According to rev-vdW-DF2, the band of the Al-O stretch of O bonded to three Al and Hf (mixed with the motion of the slab's own bonds; antisymmetric Al-O stretch of O bonded to two Al and Hf; one mode per cell) at the reacting site before the step HfCl3* → HfCl2* + Cl* (earlier: HfCl4 dissociates at its bond to Cl) on bare α-Al2O3(0001) slab (1.4 nm² supercell) (remark: such values missed their lab check in r2SCAN+rVV10; other bonds also changed, which the equation doesn't show; less sure, as it couples to atoms that were held) has a vibrational frequency in the harmonic approximation of 680 cm⁻¹.
According to PBEsol, the band of the bend of CH bonded to two C and Hf (the 6th highest in wavenumber of 6 such; 6 modes per cell) at the reacting site before the step O-Hf(C5H5)2Cl* + H2O → O-Hf(C5H5)2(OH)* + HCl (earlier: HfCp2Cl2 binds at O-H and loses Cl as HCl) on alpha-cristobalite SiO2 (101) surface carrying 4.9 × 10¹⁴ single silanols/cm² (1.6 nm² supercell) (remark: such values missed their lab check in r2SCAN+rVV10) has an intensity-weighted harmonic frequency ΣI_iω_i/ΣI_i of 812 cm⁻¹.
At the r2SCAN level, a nearest-neighbor N_Se–V_Se pair in 2H-tungsten diselenide (P63/mmc, no. 194) (2H polytype, at the measured lattice, charge +1, C3v symmetry, local vibrational mode: the highest of 2, 2-fold degenerate) shows a vibrational frequency in the harmonic approximation of 722 cm⁻¹, a harmonic vibrational frequency ω calculated with the smaller number of displacements used for comparing DFT functionals of 724 cm⁻¹ and a harmonic vibrational frequency with the defect's ¹⁴N replaced by ¹⁵N of 698 cm⁻¹.
According to r2SCAN+rVV10, the band of the antisymmetric Zr-O stretch of OH bonded to two Zr (2 modes per cell) at the reacting site after the step O-H* + HfCl4 → O-HfCl3* + HCl on hydroxylated monoclinic ZrO2(001), with 7.5 bridging OH per nm² (1.1 nm² cell) (remark: such values missed their lab check in r2SCAN+rVV10; the product may have lower forms; less sure, as it couples to atoms that were held) has an intensity-weighted harmonic frequency ΣI_iω_i/ΣI_i of 531 cm⁻¹ and a harmonic frequency of the deuterated isotopologue (D replacing H) of 521 cm⁻¹.